Computed values

Compound	Space group	System	Theory	Remark	Result
fluorinated wurtzite ZnO(10-10), with 11.9 F per nm²	-	surface O atom (bonded to O and 2 Zn; 2.2 Å below the adsorbate-free surface's top heavy atom; one of 2 alike) beside reacted F2 (split into 2 × F (on Zn)), coverage 0.75 per nm²	r2SCAN on r2SCAN+rVV10 geometries	the surface is metastable, as it has a lower form; other products may be lower	Bader effective charge of oxygen in the ground state -0.68 e; spread of the O 1s initial-state shifts across like atoms (highest minus lowest) 0.24 eV
CuAu-I ordered InGaAs2	P-4m2	S on As's site next to interstitial H, an ordered alloy, in its lowest form at each charge	r2SCAN meta-GGA	the pair may not be bound; not checked against measurements	defect relaxation volume in charge state +2 at E<sub>F</sub> = E<sub>VBM</sub> 15.1 Å^3; relaxation volume for q = +2, E<sub>F</sub> at the CBM 45.8 Å^3; ∂E^f/∂ε<sub>biax</sub>, (001) plane, tensile ε > 0, q = +2, E<sub>F</sub> = VBM -143 meV/%; minimum strain derivative of the defect formation energy over orientations, uniaxial tension along [100] of the tetragonal cell, charge state +2, Fermi level at the VBM -95 meV/%; strain coefficient of the formation energy (tension positive) for uniaxial loading along [100] of the tetragonal cell with free lateral relaxation, most positive over orientations, charge +2, Fermi level at E<sub>V</sub> -46 meV/%
amorphous multicomponent oxide with In, Ga and Zn cations in a mole ratio of 2:3:1	-	O atom (bonded to 1 In, 2 Ga and 1 Zn at 1.84 to 2.29 Å), defect-free, quenched sample 8	LAK on r2SCAN geometries	such values missed their lab check; a learned potential made the glass	¹⁷O QCC (C_Q) 3.14 MHz
amorphous In-Ga-Zn oxide (In:Ga:Zn = 1:1:4)	-	O atom (bonded to 1 In and 2 Zn at 1.92 to 2.13 Å), defect-free, quenched sample 6	LAK on r2SCAN geometries	such values missed their lab check; a learned potential made the glass	¹⁷O QCC (C_Q) 3.90 MHz
Cl-covered Co(0001) (4.8 Cl atoms per nm² on the terrace)	-	etch step *CoCl + *Cl → CoCl2(g) (the Co is an adatom, and takes Cl from the terrace), 0.84 nm² cell	r2SCAN+rVV10	not checked against measurements	E<sub>rxn</sub> to the adsorbed product state 0.02 eV; ΔE<sub>r</sub> to the lowest-energy adsorbed product found -0.18 eV
gaseous methanesulfonic acid (MeSO3H)	-	C atom (bonded to 3 H and S), isolated molecule	CCSD(T) with a fixed core hole on r2SCAN+rVV10 geometries	-	C 1s BE shift from C with 4 bonded H neighbors in CH<sub>4</sub> vapor 1.32 eV
monoclinic hafnium oxide	-	Sn<sub>Hf</sub>–Mg<sub>Hf</sub> pair, charge -1, spin 1/2, about C1 symmetry, nucleus: O with 1 Hf at 2.17 Å, 1 Mg at 2.17 Å and 1 Sn at 2.21 Å, with the most spin	r2SCAN on HSE06 geometries	this charge is never the stable one; in a test radical the isotropic part was over 25% off the all-electron value	isotropic ¹⁷O HFCC -88.2 MHz; ¹⁷O anisotropic hfi parameter (A∥ − a)/2 -115 MHz
sublimation 1/2 Mn2(C7H12N3)2(C5H5)2(s) → MnC12H17N3(g) (C7H12N3 has SMILES C1CN=C2[N-]CCCN2C1)	-	molecular crystal, space group P-1, 1 formula unit per primitive cell	rev-vdW-DF2	this method missed its lab check on differences between like compounds; probably too high, as the crystal has no thermal expansion or disorder; the crystal's bond lengths may be wrong, to judge by measurements; a very soft mode may overstate the entropy and pressure	molar entropy of sublimation at T = 298 K and p = 1 bar 239 J/(mol K)
lithium tantalate (LiTaO<sub>3</sub>)	R3c	(10-11) cleavage, LiNbO3-type structure, a corrugated cut whose sides interlock by 0.60 Å, with O outermost on both sides	PBEsol on rescaled r2SCAN geometries	not checked against measurements; may depend on the slab's thickness; the slab may have begun to change phase, so it may depend on the thickness	relaxed cleavage energy (sum over both faces, 1×1 cell) 2.88 J/m2
an O vacancy near the interface of ZrO2/SiO2 on Si(001)	-	0.4 Å into the amorphous SiO2 from interface 3, the second interface of SiO2 with ZrO2, at a site bonded to 1 Si + 2 Zr	HISS	one site in one model; shallow levels aren't counted	equilibrium trap charge state with E<sub>F</sub> at E<sub>v</sub> of Si 2 e; stable defect charge at the n-type limit of the Si gap (E<sub>F</sub> = E<sub>CBM</sub>) 0.00 e
diamond-cubic Ge	Fd-3m	C on Ge's site next to a vacancy of Ge, at the measured lattice, charge -3, C3v symmetry, local vibrational mode: the only one, 2-fold degenerate	r2SCAN meta-GGA	-	kinetic energy distribution (KED) fraction for the C atom in the defect 0.93; squared amplitude of the normalized mass-weighted eigenvector on a Ge atom 1.98 Å from the defect C, largest of 3 such values 0.02; squared amplitude of the normalized mass-weighted eigenvector on a Ge atom 1.98 Å from the defect C, 2nd largest of 3 such values 0.02; 3rd largest fractional contribution to the mode kinetic energy among the 3 Ge neighbors 1.98 Å away from the C of the defect 0.02
non-polar orthorhombic (Pbcn) HfO2 with Sc on 12.5% of the cation sites and Mo on 6.25% of the cation sites	-	stress-free, one quasi-random Hf26Sc4Mo2O64 cell	HSE06 on r2SCAN+rVV10 geometries	not checked against measurements	total energy difference with respect to the polar Pca2_1 polymorph -32.9 meV per formula unit
reaction Rh(cod)(Cp)* + H* → Rh(cod)* + CpH* on Rh(100)	-	cod: 1,5-cyclooctadiene	harmonic transition-state theory on rev-vdW-DF2	this method missed its lab check on barriers; the path may rise further; only an estimate, as no saddle converged	log10 of the site-normalized forward rate constant in s⁻¹ at unit coverages, 200 °C 10.1; log10 of the site-normalized forward rate constant in s⁻¹ at unit coverages, 300 °C 10.4; log10 of the site-normalized forward rate constant in s⁻¹ at unit coverages, 400 °C 10.6; common logarithm of the rate constant of the back reaction in s⁻¹ per site, at 300 °C and unit coverages -4.0
reaction Ir(EtCp)(cod)* → Ir(EtCp)* + cod* on Ir(211) precovered with 1.1 (EtCp) per nm²	-	1.82 nm² cell, cod: 1,5-cyclooctadiene	RPBE//rev-vdW-DF2	the layer rearranges into a higher form than its reference, and a lower one may exist; close to its periodic image, so may depend on the cell's size; the search may have missed a lower arrangement of the layer; only an estimate, as no saddle converged	apparent activation energy relative to the gas-phase reactant 0.75 eV
isolated Sc atom on free-standing monolayer h-BN with a 55-77 Stone-Wales defect	-	-	RPBE on r2SCAN+rVV10 geometries	the same calculation in r2SCAN+rVV10 missed its lab check; the highest hop lies on one face, not in the crossing	transition-state energy for penetration relative to the free atom -0.49 eV; relative energy of the pass-through transition state (zero: adatom on pristine sheet) -0.55 eV
slab model of the antipolar orthorhombic Pbca HfO<sub>2</sub> (001) surface (free-standing, 6 cation layers)	-	indexed on a 10.0 × 5.2 × 5.0 Å cell, bare, doped with 1 La for Hf and 1 interstitial H per 52 Å² cell, dopants in the second cation layer	r2SCAN+rVV10	not checked against measurements; includes a move of the H to the surface; the k-mesh can miss a band edge	ionization energy of the surface near the dopants 6.09 eV; VBM depth below the far-side vacuum level 7.08 eV; EA (surface nearest the dopants) 2.13 eV; E<sub>vac</sub> − E<sub>CBM</sub> at the far surface 3.12 eV; calculated VBM–CBM gap (counting any surface states) 3.96 eV
InAl3As4	P-43m	H on As's site, an ordered alloy	G₀W₀@r2SCAN + r2SCAN relaxation energies	not converged with the cell's size; not checked against measurements	E(0/2+) - E<sub>VBM</sub> 0.78 eV; E(−/0) - E<sub>VBM</sub> 1.75 eV; E(2−/−) - E<sub>VBM</sub> 1.86 eV
F on O's site in amorphous In-Ga oxide (In:Ga = 2:1)	-	at an O site originally bonded to Ga at 1.83 Å, In at 2.03 Å, In at 2.11 Å	HSE06 hybrid DFT	a learned potential made the glass; not checked against measurements; one site in one model	Fermi level, counted upwards from the conduction band minimum, at which the ion takes two electrons and parts into a neutral O vacancy and a distant ion (charge +1) 0.85 eV
a-In-Si-O (In:Si = 5:1) containing an H_i defect	-	mean over samples	HISS + transition-state theory with r2SCAN prefactors	a learned potential made the glass; the activation energy is too high, to judge by measurements on In-Ga-Zn oxides	log₁₀(D / cm² s⁻¹) in charge state +1 at 100 °C -20.3; log₁₀(D / cm² s⁻¹) in charge state +1 at 200 °C -16.3; log₁₀(D / cm² s⁻¹) in charge state +1 at 300 °C -13.7; log₁₀(D / cm² s⁻¹) in charge state +1 at 400 °C -11.8
Σ13 (431)[-111] symmetric tilt grain boundary in bcc Mo	-	pulled along its normal at 0 K with the lateral lattice held, 40-site bicrystal 2.7 Å across at its narrowest with boundaries 13 Å apart	r2SCAN meta-GGA	not checked against measurements	change of theoretical tensile strength versus perfect crystal, same pulling direction, smallest cell -34.0 %
vitreous MgSiO<sub>3</sub>	-	one triplet O2 molecule, at one cell's lowest site, centred 2.33 Å from the nearest atom of the undisturbed glass, closest contact O to O 2.63 Å, at rest	r2SCAN+rVV10	a learned potential made the glass; the search can miss sites where the gas takes an electron or reacts	net AIM charge on the molecule -0.06 e; fraction of the free-molecule spin retained on the molecule 0.98; molecular bond length d 1.225 Å; maximum displacement magnitude among the glass matrix atoms 0.28 Å; glass-network distortion energy ΔE<sub>dist</sub> 0.10 eV
the reaction CH3OH* → CH3O* + H* on Ru(10-15) precovered with 1.2 chd per nm²	-	1.69 nm² cell, chd: 1,3-cyclohexadiene	optB88-vdW//rev-vdW-DF2	not checked against measurements	ΔE of reaction with adsorbates at infinite separation -0.88 eV
clean Ta(110) single-crystal surface	-	ordered monolayer of the thiol C7H8S (R-SH → RS* + ½ H2, R = benzyl), 4.35 molecules per nm², 2 per cell	optB88-vdW on rev-vdW-DF2 geometries	not checked against measurements; noisy by about 0.05 eV	work function of the bare surface 5.00 eV
gas-phase reaction Hf(OH)<sub>2</sub>I<sub>2</sub> + H<sub>2</sub>O → Hf(OH)<sub>3</sub>I + HI	-	-	PW6B95-D3(BJ)//ωB97X-D3(BJ)	the same calculation in ωB97M-V missed its lab check on transition metals' reaction enthalpies	heat of reaction ΔH at 298 K 16.3 kJ mol⁻¹
SiH3N(CH3)2 adsorbed on Si-terminated IrSi(011) (axes b < a < c) precovered with 7.6 Si per nm²	-	1.57 nm² cell	RPBE//rev-vdW-DF2	the same calculation in rev-vdW-DF2 missed its lab check on clean surfaces	adsorption energy ΔE<sub>ads</sub> (exothermic negative) 0.06 eV
(100) LiF	-	ligand transfer F* + Zn(C2H5)2 → C2H5* + ZnF(C2H5), which hands C2H5 to a top Li atom (originally bonded to 5 F), 1.18 nm² cell	r2SCAN+rVV10	-	new carbon–lithium bond length in the product 2.37 Å
α-quartz silica	P3<sub>2</sub>21	Be<sub>Si</sub>, charge -1, spin 1/2, about C1 symmetry, nucleus: O with 2 Si at 1.61 to 1.62 Å, 2.66 Å from the atom with the most spin	HSE06 hybrid DFT	-	isotropic ¹⁷O HFCC -7.76 MHz; ¹⁷O anisotropic hfi parameter (A∥ − a)/2 -2.02 MHz; ¹⁷O C<sub>Q</sub> -5.56 MHz; EFG asymmetry parameter η 0.21; atomic spin population (Voronoi partitioning) 0.011 electrons; local s-channel spin population (PAW-sphere projection) 0.001 electrons
Ca interstitial in a-Si<sub>2</sub>N<sub>2</sub>O	-	charge 0, mean over cells' lowest sites	r2SCAN+rVV10 on r2SCAN geometries	not checked against measurements; a learned potential made the glass; the guest binds to a flaw of the glass in some cells; the glass settled further in some cells	E<sub>sol</sub> (ref. bulk Ca) -2.70 eV; E<sub>sol</sub> (ref. free Ca atom) -4.94 eV
diamond (carbon)	-	Zr<sub>C</sub>, net spin 1 μB at charge +1 and 0 μB at charge 0	DD-r2SCAN	such barriers missed their lab check, and real ones can be far lower	Marcus activation energy for hole capture by the defect in charge state 0 0.12 eV
second transition state in the aqueous oxidation of the Si-Si bond of SiH(OH)-Si on an edge of a ten-atom cage cut from silicon and capped with H, as on a (100) face (a cluster model of silicon) by peracetic acid with HF	-	3 further explicit waters, etchant at 1 mol/L, its parts already together, multistep oxidation; at this point: Si-O forms, Si-Si breaks and O-O breaks	ωB97M-V/SMD//B3LYP-D4	-	Wiberg bond index of the Si–Si bond to the leaving group 0.76; IAO net charge q(Si) of the central atom 0.85 e; net atomic charge of the leaving Si from IAO population analysis -0.02 e
baddeleyite (zirconia)	-	N<sub>O</sub>, on the O site with 4 Zr neighbours at a mean 2.21 Å, net spin 1 μB at charge 0 and 0 μB at charge -1, in a metastable form at charge 0	DD-r2SCAN	one charge is never the lowest (negative U); such values missed their lab check	E<sub>em</sub> for electron capture at q = 0 (vertical, if radiative) 2.84 eV; vertical excitation energy from the defect level to the CBM, initial charge state -1 5.26 eV
theta-alumina	-	Mg<sub>Al</sub>–F<sub>O</sub> pair, charge -1, spin 1/2, on the O site with 3 Al at a mean 1.83 Å and the Al site with 6 O at a mean 1.93 Å, about C1 symmetry, nucleus: Mg with 5 O at 1.97 to 2.16 Å and 1 F at 2.14 Å, part of the defect, 3.23 Å from the atom with the most spin	PBEsol on HSE06 geometries	this charge is never the stable one; the isotropic part lacks core polarization	²⁵Mg isotropic hyperfine coupling constant -4.95 MHz; b(²⁵Mg) = (A∥ − a)/2 -0.36 MHz